DFT results

formula & space group & system & theory & remark & average displacement of first-nearest-neighbor atoms away from the defect site [Å] & maximum atomic displacement in the host lattice [Å] \\
\hline
CuHg2InSe4 & Cm & neutral Cu vacancy, 32-atom cell & r2SCAN & - & -0.037 & 0.158 \\
trigonal FrCu3S2 & P-3m1 & Va_Fr^0 defect, 36-atom supercell & r2SCAN & - & 0.013 & 0.024 \\
trigonal ScHf3Zn8 & P3m1 & Va_Hf^0 defect (next to 4 Hf and 12 Zn), 36-atom supercell & r2SCAN & - & -0.022 & 0.292 \\
Hf2RuZn & P4/mmm & neutral Hf vacancy, 32-atom cell & r2SCAN & - & -0.032 & 0.211 \\
ScRhCoIn & F-43m & neutral Sc vacancy, 32-atom cell & r2SCAN & - & -0.022 & 0.049 \\
monoclinic Ni3Se4O10Cl2 & C2/m & Va_Ni^0 defect (site 2 of 2), 38-atom supercell & r2SCAN & not the ground state & 0.188 & 0.277 \\
RhPt5Zn6 & P2/m & neutral Zn vacancy (next to 7 Pt, 1 Rh and 4 Zn), 24-atom cell & r2SCAN & - & -0.028 & 0.077 \\
TaNb2WS8 & R3m & neutral S vacancy (site 6 of 8), 36-atom cell & r2SCAN+D3(BJ) & - & 0.197 & 0.487 \\
Mg4RhCu3 & P4/mmm & neutral Cu vacancy (site 1 of 3), 32-atom cell & r2SCAN & - & -0.044 & 0.094 \\
tetragonal YZnIn6 & P4/mmm & Va_Y^0 defect, 32-atom supercell & r2SCAN & - & -0.135 & 0.225 \\
orthorhombic Ga4AlAsSb4 & Imm2 & Va_Ga^0 defect (site 1 of 4), 30-atom supercell & r2SCAN & - & -0.158 & 0.273 \\
orthorhombic Sr2Fe3O3S2 & Pbam & Va_Sr^0 defect, 40-atom supercell & PBEsol & - & 0.109 & 0.200 \\
tetragonal Ta2Pt9Ni & P4/mmm & Va_Pt^0 defect (site 3 of 4), 24-atom supercell & r2SCAN & - & -0.042 & 0.076 \\
orthorhombic Pt3Pd13 & Amm2 & Va_Pd^0 defect (site 4 of 7), 32-atom supercell & r2SCAN & - & -0.049 & 0.068 \\
Pb3Sn2SeTe4 & Cm & neutral Se-on-Sn antisite (site 2 of 2), 30-atom cell & r2SCAN & - & 0.041 & 0.235 \\
monoclinic AgCu4F8 & C2/m & Va_F^0 defect (site 2 of 3), 26-atom supercell & r2SCAN & - & 0.024 & 0.624 \\
rhombohedral Al7P3As4 & R3m & Va_As^0 defect (site 4 of 4), 42-atom supercell & r2SCAN & - & -0.266 & 0.400 \\
trigonal NbCoTe2 & P3m1 & Va_Co^0 defect, 36-atom supercell & r2SCAN+rVV10 & - & -0.073 & 0.124 \\
Mg2Zn4S5Te & P3 & neutral Zn vacancy (next to 3 S and 1 Te), 36-atom cell & r2SCAN & - & 0.054 & 0.240 \\
tetragonal LaZn2GaGe & P4/nmm & Ge_Ga^0 defect, 40-atom supercell & r2SCAN & - & 0.019 & 0.038 \\
trigonal In2GaAl3P6 & P3m1 & Va_P^0 defect (site 1 of 6), 36-atom supercell & r2SCAN & - & -0.246 & 0.391 \\
Mg2Y3CrS8 & R-3m & neutral S vacancy (next to 1 Mg and 3 Y), 28-atom cell & r2SCAN & - & -0.179 & 0.570 \\
tetragonal HfRuPtSi2 & I-4m2 & Pt_Ru^0 defect, 45-atom supercell & r2SCAN & - & 0.068 & 0.068 \\
monoclinic PbCd3Se2Te2 & Pm & Va_Cd^0 defect (site 1 of 3), 32-atom supercell & HSE06 & - & -0.348 & 1.235 \\